Task: estimate the GGA-PBE result for the (11-20) surface of Rb4IrAuC4 (P-3m1) (8.3 Å film).
Answer: computed band gap 0.20 eV